Simulation summary

Within GAM, a (001) film of MgIn8 (about 10 Å thick, with Al for the outermost In) (remark: doubtful) is found to have a N(E) within ~0.2 eV of E_F of 0.394 states/eV per atom.

Within rVV10, a two-dimensional structure of Mo3WTaS10 (space group No. 8) (1 layer thick) is found to have a N(E) within ~0.2 eV of E_F of 0.277 states/eV per atom.

Within HSEsol, the Ti2Ge (001) surface (space group No. 129) (14.2 Å thick) is found to have a N(E) within ~0.2 eV of E_F of 0.492 states/eV per atom.

Within DFT-PBEsol, PdNb2Si2 (space group No. 127) is found to have a N(E) within ~0.2 eV of E_F of 0.544 states/eV per atom.

Mn4RhCo3 (space group I4/mmm) was studied in DFT-HSE06, where its N(E) within ~0.2 eV of E_F equals 0.451 states/eV per atom, its spin polarization near the Fermi level equals -45.77 % and its largest local spin magnetic moment μ_spin equals 3.814 μ_B.

Hf5N4 (space group No. 87) was studied in DFT (LDA), where its N(E) within ~0.2 eV of E_F equals 0.440 states/eV per atom.

Within DFT-HSE06, PtV3N (space group No. 12) is found to have a N(E) within ~0.2 eV of E_F of 0.543 states/eV per atom.

A thin (11-20)-oriented layer of Bi2SnHg (~9 Å thick ({110} of the parent cubic lattice)) was studied in DFT-r2SCAN (remark: doubtful), where its N(E) within ~0.2 eV of E_F equals 0.591 states/eV per atom.